DFT results

When the (118) face of Ti5Al11 (No. 119) is calculated with r2SCAN meta-GGA (remark: on (118), next to Al and Ti), the r2SCAN activation energy for dissociation of adsorbed N2 is 0.58 eV and the r2SCAN dissociative adsorption energy of N2 (adjacent fragments) is -3.37 eV.

When the (10-11) face of Th2Zn17-type Y2Fe17 is calculated with r2SCAN meta-GGA (remark: on (10−11), next to Fe and Y), the r2SCAN activation energy for dissociation of adsorbed N2 is 1.10 eV, the r2SCAN dissociative adsorption energy of N2 (adjacent fragments) is -2.77 eV and the r2SCAN transition-state energy for N2 dissociation is -0.102 eV.

When the (110) face of B2 YIn (No. 221) is calculated with r2SCAN meta-GGA (remark: on (110), next to In and Y), the r2SCAN activation energy for dissociation of adsorbed N2 is 1.08 eV, the ΔE‡_diss from N2(g) (r²SCAN) is 0.19 eV and the r2SCAN transition-state energy for N2 dissociation is 0.189 eV.

We ran r2SCAN meta-GGA on the (001) face of Y6In3O (No. 36) (remark: on the In side of (001), next to Y) and found that its r2SCAN activation energy for dissociation of adsorbed N2 is 0.92 eV.

We ran r2SCAN meta-GGA on the (001) face of SrInAs (No. 62) (remark: on (001), next to As, In and Sr) and found that its r2SCAN activation energy for dissociation of adsorbed N2 is 3.55 eV, its ΔE‡_diss from N2(g) (r²SCAN) is 3.31 eV, its r2SCAN dissociative adsorption energy of N2 (adjacent fragments) is 1.74 eV and its r2SCAN transition-state energy for N2 dissociation is 3.314 eV.

We ran r2SCAN meta-GGA on the (111) face of Ni3In (No. 221) (remark: on (111), next to Ni) and found that its r2SCAN activation energy for dissociation of adsorbed N2 is 2.69 eV, its ΔE‡_diss from N2(g) (r²SCAN) is 2.34 eV, its r2SCAN dissociative adsorption energy of N2 (adjacent fragments) is 0.61 eV and its r2SCAN transition-state energy for N2 dissociation is 2.344 eV.

When the (103) face of Mn2FeAl3 (No. 123) is calculated with r2SCAN meta-GGA (remark: on (103), next to Al and Mn), the r2SCAN activation energy for dissociation of adsorbed N2 is 1.50 eV, the ΔE‡_diss from N2(g) (r²SCAN) is 1.26 eV, the r2SCAN dissociative adsorption energy of N2 (adjacent fragments) is -0.72 eV and the r2SCAN transition-state energy for N2 dissociation is 1.263 eV.

When the (001) face of Rb2Au3 (No. 71) is calculated with r2SCAN meta-GGA (remark: on (001), next to Au and Rb), the r2SCAN activation energy for dissociation of adsorbed N2 is 6.39 eV, the ΔE‡_diss from N2(g) (r²SCAN) is 6.29 eV, the r2SCAN dissociative adsorption energy of N2 (adjacent fragments) is 3.96 eV and the r2SCAN transition-state energy for N2 dissociation is 6.294 eV.

When the (310) face of CaCu4Ga2 (No. 136) is calculated with r2SCAN meta-GGA (remark: on (310), next to Ca, Cu and Ga), the r2SCAN activation energy for dissociation of adsorbed N2 is 1.53 eV, the ΔE‡_diss from N2(g) (r²SCAN) is 1.16 eV, the r2SCAN dissociative adsorption energy of N2 (adjacent fragments) is -0.27 eV and the r2SCAN transition-state energy for N2 dissociation is 1.162 eV.

We ran r2SCAN meta-GGA on the (301) face of CoNi8 (No. 139) (remark: on (301), next to Co and Ni) and found that its r2SCAN activation energy for dissociation of adsorbed N2 is 2.18 eV, its ΔE‡_diss from N2(g) (r²SCAN) is 1.69 eV, its r2SCAN dissociative adsorption energy of N2 (adjacent fragments) is -0.02 eV and its r2SCAN transition-state energy for N2 dissociation is 1.693 eV.

When the (11-20) surface of Ca2Zn15Al2 (R-3m) is calculated with r2SCAN meta-GGA (remark: on the Ca2Zn3Al2 side of (11−20), next to Al, Ca and Zn), the r2SCAN activation energy for dissociation of adsorbed N2 is 1.68 eV, the ΔE‡_diss from N2(g) (r²SCAN) is 1.41 eV, the r2SCAN dissociative adsorption energy of N2 (adjacent fragments) is -0.37 eV and the r2SCAN transition-state energy for N2 dissociation is 1.404 eV.

We ran r2SCAN meta-GGA on the (10-11) face of Ca2Pd3Ge (No. 166) (remark: on (10−11), nearest to Ge and Pd) and found that its r2SCAN activation energy for dissociation of adsorbed N2 is 3.15 eV, its ΔE‡_diss from N2(g) (r²SCAN) is 2.34 eV, its r2SCAN dissociative adsorption energy of N2 (adjacent fragments) is 1.48 eV and its r2SCAN transition-state energy for N2 dissociation is 2.340 eV.